{"compound": "interstitial C near the interface of SiO2 on 4H-SiC(1-100)", "system": "0.9 Å into the 4H-SiC from interface 1, bonded to 3 C at charge +2, bonded to 3 C + 1 Si at charge -4", "method": "DFT (r2SCAN)", "remark": "one site in one model; a metastable level in HSE06; includes a wider rearrangement of the stack; the defect moves or rebonds away from this site; not converged with the cell's size; an unsure charge correction; the same calculation in HSE06 missed its lab check", "E_t − E_v (-1/-2), 4H-SiC [eV]": 0.89}
{"compound": "near-interface O vacancy in Al₂O₃/4H-SiC(0001)", "system": "5.3 Å into the amorphous Al2O3 from interface 2, the C face, (000-1), of 4H-SiC against Al2O3, at a site bonded to 3 Al", "method": "HISS", "remark": "one site in one model; not converged with the cell's size; a lower structure may be missing; the same calculation in HSE06 missed its lab check", "E_t − E_v (+2/0), 4H-SiC [eV]": 2.55}